First-principles data

harmonic transition-state theory on r2SCAN+rVV10//rev-vdW-DF2 run on the reaction C2H6* → 2 CH3* on Mo(321) (remark: the same calculation in rev-vdW-DF2 missed its lab check on barriers) finished: log10 of the forward rate constant in s⁻¹ at 200 °C = -2.4, log10 of the forward rate constant in s⁻¹ at 300 °C = 0.2, log10 of the forward rate constant in s⁻¹ at 400 °C = 2.0, common logarithm of the rate constant of the back reaction in s⁻¹ per site, at 300 °C and unit coverages = -11.7, log10 of the reactive sticking coefficient at 300 °C = -10.3